First-principles data

At the r2SCAN meta-GGA level, TaNiP2 (No. 194) shows an E_form of -0.75 eV/atom. According to r2SCAN meta-GGA, Li3P2 (No. 139) has a magnetic moment of 0.00 μB/atom.